{"compound": "hexagonal LaIr₆Ge₆", "space_group": "P6/mmm", "method": "r2SCAN", "unscreened plasma energy of the conduction electrons [eV]": 4.69, "minimum unscreened plasma energy over polarizations [eV]": 2.12, "lowest plasmon energy [eV]": 18.02, "opaque-surface solar absorptance α_sol [%]": 41, "visible transmittance T_vis at a film thickness of 10 nm [%]": 21, "hyperbolic bandwidth [eV]": 0.53}
{"compound": "rhombohedral BaCa₂MgAu₄", "space_group": "R-3m", "method": "r2SCAN", "unscreened plasma energy of the conduction electrons [eV]": 3.75, "minimum unscreened plasma energy over polarizations [eV]": 3.59, "lowest plasmon energy [eV]": 10.31, "plasmonic figure of merit −ε′/ε″ at 633 nm": 0.76, "opaque-surface solar absorptance α_sol [%]": 36, "visible transmittance T_vis at a film thickness of 10 nm [%]": 41}
{"compound": "hexagonal BaCo₂In₉", "space_group": "P6/mmm", "method": "r2SCAN", "unscreened plasma energy of the conduction electrons [eV]": 2.82, "minimum unscreened plasma energy over polarizations [eV]": 2.58, "lowest plasmon energy [eV]": 11.62, "plasmonic figure of merit −ε′/ε″ at 633 nm": 0.06, "opaque-surface solar absorptance α_sol [%]": 38, "visible transmittance T_vis at a film thickness of 10 nm [%]": 16}
{"compound": "Y5Ru4In", "space_group": "P4/mmm", "method": "r2SCAN", "unscreened plasma energy of the conduction electrons [eV]": 5.43, "minimum unscreened plasma energy over polarizations [eV]": 4.54, "lowest plasmon energy [eV]": 11.65, "plasmonic figure of merit −ε′/ε″ at 633 nm": 0.14, "opaque-surface solar absorptance α_sol [%]": 43, "visible transmittance T_vis at a film thickness of 10 nm [%]": 36}